| Compound | System | Method | Remark | Dissociation energy at 0 K [eV] |
|---|---|---|---|---|
| MnO₃Cl → MnO₃ + Cl (gas phase) | - | ωB97M-V//ωB97X-D3(BJ) | not checked against measurements; unsure, as CCSD(T) disagrees; the double hybrid and the other functionals disagree | 2.12 |
| SiCl₂(CO) → SiCl(CO) + Cl (gas phase) | - | B2GP-PLYP-D3(BJ)//ωB97X-D3(BJ) | not checked against measurements | 3.78 |
| gas-phase dissociation AlMe3(PMe3) → AlMe2(PMe3) + CH3 | - | B2GP-PLYP-D3(BJ)//ωB97X-D3(BJ) | not checked against measurements | 3.51 |
| TiO(OH)₂ → Ti(OH)₂ + O (gas phase) | - | CCSD(T)//ωB97X-D3(BJ) | not checked against measurements; some of this molecule's thresholds have a large triples correction | 7.06 |
| reaction TaF₅(NH₃)(g) → TaF₅(g) + NH₃(g) | - | ωB97M-V//ωB97X-D3(BJ) | not checked against measurements | 1.33 |
| gas-phase dissociation Nb(O)Me2 → NbMe2 + O | - | ωB97M-V//ωB97X-D3(BJ) | not checked against measurements | 7.66 |
| HfHCl₃ → HfHCl₂ + Cl (gas phase) | - | ωB97M-V//ωB97X-D3(BJ) | not checked against measurements | 5.41 |
| InH₃(CO) → InH₂(CO) + H (gas phase) | - | r²SCAN-D4//ωB97X-D3(BJ) | not checked against measurements | 2.93 |
| GeF₃I → GeF₃ + I (gas phase) | - | B2GP-PLYP-D3(BJ)//ωB97X-D3(BJ) | not checked against measurements | 2.77 |
| RuOF₄ → RuOF₃ + F (gas phase) | - | PBE0-D3(BJ)//ωB97X-D3(BJ) | not checked against measurements | 2.82 |
| the gas-phase dissociation TaH2Cl → TaH2 + Cl | - | PBE0-D3(BJ)//ωB97X-D3(BJ) | not checked against measurements; a ground state's spin is unsure | 5.19 |
| gas-phase dissociation nBu → 1-C4H8 + H | parent molecule: butyl radical | ωB97M-V//ωB97X-D3(BJ) | not checked against measurements | 1.40 |
| gas-phase dissociation SnMeI → SnI + CH3 | - | B2GP-PLYP-D3(BJ)//ωB97X-D3(BJ) | not checked against measurements | 2.25 |
| reaction PH₂(CF₃)(g) → PH₂(g) + CF₃(g) | - | B2GP-PLYP-D3(BJ)//ωB97X-D3(BJ) | not checked against measurements | 2.97 |
| the gas-phase dissociation Mo(allyl)2 → Mo(allyl) + allyl | - | B2GP-PLYP-D3(BJ)//ωB97X-D3(BJ) | not checked against measurements; a ground state's spin is unsure | 3.34 |
| TaCl₃Br → TaCl₃ + Br (gas phase) | - | r²SCAN-D4//ωB97X-D3(BJ) | not checked against measurements; a ground state's spin is unsure | 3.80 |
| reaction Al(O₂CH)₂(g) → Al(O₂CH)(g) + O₂CH(g) | - | PBE0-D3(BJ)//ωB97X-D3(BJ) | not checked against measurements | 3.83 |
| the gas-phase dissociation Zr(OMe)4(NH3) → Zr(OMe)4 + NH3 | - | ωB97M-V//ωB97X-D3(BJ) | not checked against measurements | 0.54 |
| reaction BCl(NH₃)(g) → BCl(g) + NH₃(g) | - | r²SCAN-D4//ωB97X-D3(BJ) | not checked against measurements | 0.35 |
| gas-phase dissociation W(NMe2) → W + NMe2 | - | PBE0-D3(BJ)//ωB97X-D3(BJ) | not checked against measurements; includes a large, rough spin-orbit shift; a ground state's spin is unsure | 3.14 |
| fragmentation of BaCl into barium and chlorine atoms in the vapor phase | - | ωB97M-V//ωB97X-D3(BJ) | not checked against measurements | 4.55 |
| reaction Al(SH)₂(g) → Al(SH)(g) + SH(g) | - | ωB97M-V//ωB97X-D3(BJ) | not checked against measurements | 2.13 |
| gas-phase dissociation ZrMe(OMe) → ZrMe + OCH3 | - | r²SCAN-D4//ωB97X-D3(BJ) | not checked against measurements; a ground state's spin is unsure | 4.91 |
| CoH₂F → CoH₂ + F (gas phase) | - | r²SCAN-D4//ωB97X-D3(BJ) | not checked against measurements; a ground state's spin is unsure; a species has a lower, rearranged form | 3.77 |